Crystal; Case; Theory; Remark; Result
clean (100) surface of TiN; TiI4 adsorbed, in-plane cell area 1.16 nm², pressure of the gas 10 Pa; transition-state theory on optB88-vdW//r²SCAN+rVV10; not checked against measurements; log10 of the fractional coverage of physisorbed or chemisorbed intact molecules in equilibrium with the gas at 250 °C, not counting reactions 0.0
a-SiO₂ with a surface OH coverage of 4.1 per nm²; "MoO2Cl2 adsorbed on a full inhibitor layer of butyl(dimethylamino)dimethylsilane (bound by SiMe2(nBu)(NMe2) + H* → SiC6H15* + C2H7N; 2.1 per nm²), in-plane cell area 1.45 nm², pressure of the gas 10 Pa"; transition-state theory on rev-vdW-DF2//r²SCAN+rVV10; "not checked against measurements; one patch of a glass that a learned potential made; the slab has a lower form; with estimated vibrations"; log10 of the fractional coverage of physisorbed or chemisorbed intact molecules in equilibrium with the gas at 400 °C, not counting reactions -9.9
bare W(110) surface; "MoOCl4 adsorbed on a full inhibitor layer of aniline (bound by aniline → C6H6N* + ½ H2; 2.0 per nm²), in-plane cell area 1.48 nm², pressure of the gas 10 Pa"; transition-state theory on r²SCAN+rVV10; "not checked against measurements; with estimated vibrations"; log10 of the fractional coverage of physisorbed or chemisorbed intact molecules in equilibrium with the gas at 400 °C, not counting reactions 0.0
amorphous Si₃N₄, surface groups: 4.3 NH₂/nm² + 4.3 NH/nm²; "tricarbonyl(2,3-dimethylbutadiene)ruthenium adsorbed on a full inhibitor layer of butanal (bound by butanal → C4H8O*; 0.9 per nm²), in-plane cell area 1.16 nm², pressure of the gas 10 Pa"; transition-state theory on rev-vdW-DF2//r²SCAN+rVV10; "not checked against measurements; one patch of a glass that a learned potential made; the slab has a lower form; with estimated vibrations"; log10 of the fractional coverage of physisorbed or chemisorbed intact molecules in equilibrium with the gas at 250 °C, not counting reactions -8.7
a-HfO₂ with a surface OH coverage of 6.7 per nm²; "H2O adsorbed on a full inhibitor layer of (dimethylamino)trimethylsilane (bound by SiMe3(NMe2) + H* → SiC3H9* + C2H7N; 2.5 per nm²), in-plane cell area 1.19 nm², pressure of the gas 10 Pa"; transition-state theory on rev-vdW-DF2//r²SCAN+rVV10; "r2SCAN+rVV10 missed its lab check on layers' densities and losses; one patch of a glass that a learned potential made"; log10 of the fractional coverage of physisorbed or chemisorbed intact molecules in equilibrium with the gas at 250 °C, not counting reactions -4.6
bare Ru(0001) surface; "trichloro(cyclopentadienyl)hafnium adsorbed on a full inhibitor layer of aniline (bound by aniline → C6H6N* + ½ H2; 1.9 per nm²), less one molecule per cell,, in-plane cell area 1.57 nm², pressure of the gas 10 Pa"; transition-state theory on r²SCAN+rVV10; "not checked against measurements; with estimated vibrations"; log10 of the fractional coverage of physisorbed or chemisorbed intact molecules in equilibrium with the gas at 250 °C, not counting reactions 0.0
bare Cu(111); "MoO2Cl2 adsorbed on a full inhibitor layer of pyridine (bound by pyridine → C5H4N* + ½ H2; 4.7 per nm²), less one molecule per cell,, 1.48 nm² cell, gas at 10 Pa"; transition-state theory on optB88-vdW//r²SCAN+rVV10; "not checked against measurements; the inhibitors move aside, over an unknown barrier; with estimated vibrations"; log10 of the fractional coverage of physisorbed or chemisorbed intact molecules in equilibrium with the gas at 400 °C, not counting reactions -4.2
bare Mo(110) surface; "bis(ethylbenzene)molybdenum adsorbed on a full inhibitor layer of trimethoxy(propyl)silane (bound by Si(nPr)(OMe)3 → SiC5H13O2* + CH2O* + ½ H2; 2.0 per nm²), less one molecule per cell,, in-plane cell area 1.54 nm², pressure of the gas 10 Pa"; transition-state theory on r²SCAN+rVV10; "not checked against measurements; with estimated vibrations"; log10 of the fractional coverage of physisorbed or chemisorbed intact molecules in equilibrium with the gas at 250 °C, not counting reactions -0.3
amorphous Al2O3 with 7.2 OH per nm²; SiH4 adsorbed, 1.11 nm² cell, gas at 10 Pa; transition-state theory on optB88-vdW//r²SCAN+rVV10; "not checked against measurements; includes a surface proton's move; one patch of a glass that a learned potential made; the slab has a lower form"; log10 of the fractional coverage of physisorbed or chemisorbed intact molecules in equilibrium with the gas at 250 °C, not counting reactions -6.7
clean (001) surface of C54-type TiSi₂; "H2O adsorbed on a full inhibitor layer of (dimethylamino)trimethylsilane (bound by SiMe3(NMe2) → SiC3H9* + C2H6N*; 1.3 per nm²), in-plane cell area 1.57 nm², pressure of the gas 10 Pa"; transition-state theory on optB88-vdW//r²SCAN+rVV10; "r2SCAN+rVV10 missed its lab check on layers' densities and losses; the slab has a lower form"; log10 of the fractional coverage of physisorbed or chemisorbed intact molecules in equilibrium with the gas at 250 °C, not counting reactions -5.8
a-Ta₂O₅ with a surface OH coverage of 4.7 per nm²; ethanol adsorbed, in-plane cell area 1.27 nm², pressure of the gas 10 Pa; transition-state theory on HSE06-D3(BJ)//r²SCAN+rVV10; "not checked against measurements; one patch of a glass that a learned potential made; the slab has a lower form"; log10 of the fractional coverage of physisorbed or chemisorbed intact molecules in equilibrium with the gas at 250 °C, not counting reactions -2.7